DFT results

NaCuO2 (sodium cuprate(III)) (space group C2/m, #12), (010) face, slab thickness = 8.3 Å by PBE -> surface energy 1.60 J/m2
Co2NiSi6 (cobalt nickel silicide) (space group P-3m1, #164), (11-20) face, slab thickness = 3.8 Å by MACE-MPA-0 (machine-learned potential) -> surface energy 1.51 J/m2
NdB6 (neodymium hexaboride) (space group Pm-3m, #221), (110) face, slab thickness = 5.8 Å by PBEsol -> surface energy 3.05 J/m2
(100) intermetallic Y3Au2 surface (space group P4/mbm, #127), slab thickness = 8.0 Å by PBEsol -> surface energy 1.31 J/m2
(11-20) ordered Sc0.5In0.5N surface (space group P3m1, #156), slab thickness = 5.3 Å by PBEsol -> surface energy 1.60 J/m2
(001) intermetallic AuCuSn2 surface (space group Pnnm, #58), slab thickness = 6.5 Å by PBE -> surface energy 0.73 J/m2
(111) intermetallic Ag3Zn surface (space group Pm-3m, #221), slab thickness = 11.5 Å by vdW-DF -> surface energy 0.85 J/m2
(10-10) GeN6Si2Zn3 surface (space group P31m, #157), slab thickness = 9.4 Å by PBE -> surface energy 1.03 J/m2